monoclinic AlB2N4Sc (No. 6); DFT-LDA; computed band gap 1.76 eV
cubic cadmium fluoride; GW (G0W0@PBE); computed band gap 5.48 eV [experiment: band gap 8.0 eV (cubic fluorite)]
tetragonal Ge2SiSn (No. 122), +2% strain applied along the [001] axis; RPBE; computed band gap 0.00 eV
trigonal AlN2Y (No. 156); PET-OMat-S+D3(BJ) (machine-learned potential); elastic constant C44 23.01 GPa; Poisson's ratio (Hill average) 0.373; longitudinal speed of sound in a polycrystal 6.554 km/s; transverse speed of sound in a polycrystal 2.947 km/s; elastic Debye temperature 409.9 K